DFT (LDA) run on tetragonal Cr₂NiZn (space group P4/mmm, #123) finished: theoretical VBM–CBM gap = 0.00 eV
DFT-HSE06 run on B2 MnPd, -3% isotropic strain within the (111) plane (remark: not the ground state) finished: theoretical VBM–CBM gap = 0.00 eV; vs experiment: unstrained MnPd (P4/mmm): band gap 0 eV (metallic, no gap)